First-principles data

silicon-doped ZrO2 in the polar Pca2_1 phase, Si on 6.25% of cation sites ((001) thin film under -3% biaxial strain, one quasirandom Zr30Si2O64 supercell) was studied in DFT-PBEsol (remark: not checked against measurements), where its a-axis lattice constant equals 5.131 Å, its unit-cell dimension along the b axis equals 4.887 Å and its lattice constant c equals 5.158 Å.